Ag₂ScF₅ in Immm
functional: N12
mean clamped-ion dielectric constant: 2.815
polarization-averaged long-wavelength refractive index: 1.678

InCrO2 in R-3m
functional: PBEsol+SOC
net magnetization: 0.74 μB per atom

TaSi₂C₃ in P3m1, -1% uniaxial strain parallel to [0001]
functional: N12
electronic DOS in a window of about ±0.2 eV centered on the Fermi energy: 0.391 states/eV per atom
E_strain: 1.452 meV per atom
stress along the uniaxial loading direction (positive for tension): -4.122 GPa

YZr₂N₃ in P3̄m1
functional: vdW-DF2
lowest optical phonon frequency at Γ (imaginary shown as negative): 121.1 cm⁻¹

Ag₂Hg₂P₂Se₅S₃ in P1
functional: PET-OMAD-S+D3(BJ) (machine-learned potential)
bulk elastic modulus: 46 GPa

PtPdAgSi in P4mm
functional: PET-OMat-S (machine-learned potential)
bulk elastic modulus: 139 GPa

GaB2P2Sb in P3m1
functional: r2SCAN
mh* (harmonic average over directions): 0.230 m_e

ScPtCu in Cmcm
functional: HSE03
computed E_gap: 0.00 eV